## [In(NH<sub>3</sub>)<sub>4</sub>(H<sub>2</sub>O)<sub>2</sub>]³⁺ in aqueous solution, octahedral, singlet
ωB97M-V/SMD//B3LYP-D4 with no outer waters results
IAO charge on In: 1.65 e
average IAO charge per NH3 ligand: 0.25 e
mean IAO charge of the aqua ligands: 0.17 e
charge of the most positive hydrogen atom in the intrinsic atomic orbital basis: 0.438 e

## vacancy-compensated Be-doped Pca2₁ Hf<sub>0.5</sub>Zr<sub>0.5</sub>O<sub>2</sub>, Be on 6.25% of cation sites and vacancies on 3.12% of O sites, stress-free, one quasi-random Hf15Zr15Be2O62 cell, uniform polarization reversal with oxygen crossing the cation planes, through Pbcm
r2SCAN+rVV10 results
remark: this method missed its lab check; real films switch at far lower fields
forward intrinsic coercive field (maximum-slope estimate from the switching path): 20.4 MV/cm
backward intrinsic coercive field (maximum-slope estimate from the switching path): 22.1 MV/cm